DFT results

the gas-phase dissociative ionization e⁻ + RhCp(CO)(PH3) → RhCp(PH3) + CO⁺ + 2 e⁻ was studied in B2GP-PLYP-D3(BJ)//ωB97X-D3(BJ) (remark: not checked against measurements; a ground state's spin is unsure), where its thermochemical threshold energy at 0 K equals 16.90 eV.
Within PBE0-D3(BJ)//ωB97X-D3(BJ), the gas-phase ion-pair formation e⁻ + ZnH(tBu) → Zn(tBu)⁺ + H⁻ + e⁻ (remark: not checked against measurements) is found to have a thermochemical threshold energy at 0 K of 9.00 eV.
Within r²SCAN-D4//ωB97X-D3(BJ), the gas-phase dissociative electron attachment e⁻ + IrCp(N2) → IrCp⁻ + N2 (remark: not checked against measurements) is found to have a thermochemical threshold energy at 0 K of 0.65 eV.
Within ωB97M-V//ωB97X-D3(BJ), the gas-phase ion-pair formation e⁻ + TiCl3(NMe2) → TiCl2(NMe2)⁺ + Cl⁻ + e⁻ (remark: not checked against measurements) is found to have a thermochemical threshold energy at 0 K of 8.12 eV.
the gas-phase dissociative electron attachment e⁻ + NbO2F → NbO2 + F⁻ was studied in ωB97M-V//ωB97X-D3(BJ) (remark: not checked against measurements), where its thermochemical threshold energy at 0 K equals 2.83 eV.
Within PBE0-D3(BJ)//ωB97X-D3(BJ), the electron-attachment-induced cleavage of vapor-phase IrCl2Br into neutral IrCl2 and the atomic bromine anion (remark: not checked against measurements) is found to have a thermochemical threshold energy at 0 K of -1.13 eV.
Within CCSD(T)//ωB97X-D3(BJ), the gas-phase dissociative ionization e⁻ + SiH2Et2 → SiHEt2⁺ + H + 2 e⁻ (remark: not checked against measurements) is found to have a thermochemical threshold energy at 0 K of 10.51 eV.
the dissociative (e,2e) ionization of gas-phase Ru(CO)3(PH3) to PH3⁺ and neutral Ru(CO)3 was studied in PBE0-D3(BJ)//ωB97X-D3(BJ) (remark: not checked against measurements), where its thermochemical threshold energy at 0 K equals 11.34 eV.
the gas-phase dissociative electron attachment e⁻ + TeHF → TeF + H⁻ was studied in CCSD(T)//ωB97X-D3(BJ) (remark: not checked against measurements), where its thermochemical threshold energy at 0 K equals 1.91 eV.
Within r²SCAN-D4//ωB97X-D3(BJ), the gas-phase dissociative electron attachment e⁻ + Si(OH)3(OMe) → Si(OH)3 + OCH3⁻ (remark: not checked against measurements) is found to have a thermochemical threshold energy at 0 K of 3.55 eV.
Within PBE0-D3(BJ)//ωB97X-D3(BJ), the gas-phase ion-pair formation e⁻ + C5F10O → (CF3)2CFCO⁻ (as loosely held pieces) + CF3⁺ + e⁻ (parent molecule: perfluoro(3-methyl-2-butanone)) (remark: not checked against measurements) is found to have a thermochemical threshold energy at 0 K of 10.10 eV.
Within PBE0-D3(BJ)//ωB97X-D3(BJ), the gas-phase dissociative electron attachment e⁻ + Si(vinyl)3 → Si(vinyl)2⁻ + C2H3 (remark: not checked against measurements) is found to have a thermochemical threshold energy at 0 K of 1.99 eV.
the gas-phase dissociative electron attachment e⁻ + CrO2Me2 → CrO2Me⁻ + CH3 was studied in CCSD(T)//ωB97X-D3(BJ) (remark: not checked against measurements; some of this molecule's thresholds have a large triples correction), where its thermochemical threshold energy at 0 K equals -0.05 eV.
Within PBE0-D3(BJ)//ωB97X-D3(BJ), the electron-impact fragmentation of GaF(OH)2 gas into the cation Ga(OH)2⁺ and the atomic anion F⁻ (remark: not checked against measurements) is found to have a thermochemical threshold energy at 0 K of 9.75 eV.
Within ωB97M-V//ωB97X-D3(BJ), the electron-impact fragmentation of GaBr2 gas into the cation GaBr⁺ and the atomic anion Br⁻ (remark: not checked against measurements) is found to have a thermochemical threshold energy at 0 K of 7.79 eV.
Within ωB97M-V//ωB97X-D3(BJ), dissociative electron capture by gaseous SnF4(NH3) to form atomic fluorine and SnF3(NH3)⁻ (a loose cluster of fragments) (remark: not checked against measurements) is found to have a thermochemical threshold energy at 0 K of 1.20 eV.
the gas-phase dissociative ionization e⁻ + Ti(NH2)(NMe2)2 → Ti(NMe2)2 + NH2⁺ + 2 e⁻ was studied in r²SCAN-D4//ωB97X-D3(BJ) (remark: not checked against measurements), where its thermochemical threshold energy at 0 K equals 15.05 eV.
Within r²SCAN-D4//ωB97X-D3(BJ), the electron-attachment-induced fragmentation of vapor-phase SiH2(NH2) into SiH(NH2)⁻ and neutral H (remark: not checked against measurements) is found to have a thermochemical threshold energy at 0 K of 2.25 eV.
Within ωB97M-V//ωB97X-D3(BJ), the gas-phase dissociative ionization e⁻ + Ru(OMe) → Ru⁺ + OCH3 + 2 e⁻ (remark: not checked against measurements; an atom's spin-orbit lowering may be too small) is found to have a thermochemical threshold energy at 0 K of 9.76 eV.
the fragmentation of an isolated AlCl2(NiPr2) molecule into AlCl2⁻ and NiPr2 upon electron attachment was studied in r²SCAN-D4//ωB97X-D3(BJ) (remark: not checked against measurements), where its thermochemical threshold energy at 0 K equals 1.52 eV.
Within ωB97M-V//ωB97X-D3(BJ), the NiPr2⁻ + GeCl3 fragmentation channel in DEA to gaseous GeCl3(NiPr2) (remark: not checked against measurements) is found to have a thermochemical threshold energy at 0 K of 2.29 eV.
Within B2GP-PLYP-D3(BJ)//ωB97X-D3(BJ), the gas-phase dissociative ionization e⁻ + WCl5(PMe3) → WCl4(PMe3) + Cl⁺ + 2 e⁻ (remark: not checked against measurements) is found to have a thermochemical threshold energy at 0 K of 15.69 eV.
the electron-attachment-induced fragmentation of vapor-phase TiCl3(O2CH) into TiCl2(O2CH)⁻ and neutral Cl was studied in B2GP-PLYP-D3(BJ)//ωB97X-D3(BJ) (remark: not checked against measurements), where its thermochemical threshold energy at 0 K equals 1.84 eV.
Within r²SCAN-D4//ωB97X-D3(BJ), the gas-phase dissociative electron attachment e⁻ + GeH3(iBu) → GeH3 + iBu⁻ (remark: not checked against measurements) is found to have a thermochemical threshold energy at 0 K of 3.01 eV.
the gas-phase dissociative electron attachment e⁻ + GeMe(OMe)2 → GeMe(OMe)⁻ + OCH3 was studied in PBE0-D3(BJ)//ωB97X-D3(BJ) (remark: not checked against measurements), where its thermochemical threshold energy at 0 K equals 1.64 eV.
Within r²SCAN-D4//ωB97X-D3(BJ), the gas-phase ion-pair formation e⁻ + TiCpH → TiH⁺ + Cp⁻ + e⁻ (remark: not checked against measurements) is found to have a thermochemical threshold energy at 0 K of 9.32 eV.
the electron-attachment-induced cleavage of vapor-phase OsO2F2 into neutral OsOF2 and the atomic oxygen anion was studied in B2GP-PLYP-D3(BJ)//ωB97X-D3(BJ) (remark: not checked against measurements), where its thermochemical threshold energy at 0 K equals 3.51 eV.
the gas-phase dissociative electron attachment e⁻ + SiMe3(OCH2CF3) → SiMe3 + OCH2CF3⁻ was studied in B2GP-PLYP-D3(BJ)//ωB97X-D3(BJ) (remark: not checked against measurements), where its thermochemical threshold energy at 0 K equals 2.66 eV.
the electron-attachment-induced cleavage of vapor-phase ICl2 into neutral ICl and the atomic chlorine anion was studied in CCSD(T)//ωB97X-D3(BJ) (remark: not checked against measurements), where its thermochemical threshold energy at 0 K equals -2.74 eV.
Within B2GP-PLYP-D3(BJ)//ωB97X-D3(BJ), the gas-phase dissociative electron attachment e⁻ + SiI3 → SiI2 + I⁻ (remark: not checked against measurements) is found to have a thermochemical threshold energy at 0 K of -1.29 eV.
Within ωB97M-V//ωB97X-D3(BJ), dissociative electron ionisation of an isolated GaOBr molecule into GaBr⁺, atomic oxygen and 2 outgoing electrons (remark: not checked against measurements) is found to have a thermochemical threshold energy at 0 K of 12.54 eV.
Within B2GP-PLYP-D3(BJ)//ωB97X-D3(BJ), the electron-attachment-induced fragmentation of vapor-phase ZrH2F into ZrH2⁻ and neutral F (remark: not checked against measurements; spin-contaminated) is found to have a thermochemical threshold energy at 0 K of 6.36 eV.